The neutral Se_Au defect in rhombohedral K3AuSe2 (R-3c, #167) (24-atom cell, from the pure elements) was studied in AM05 (remark: doubtful: it includes the strain energy of another functional's geometry), where its E_form equals 0.82 eV.
The neutral V_Sc defect (5-fold site) in rhombohedral Sc3Pd2 (R-3, #148) (30-atom cell, Sc-rich) was studied in PBEsol, where its E_form equals 2.37 eV.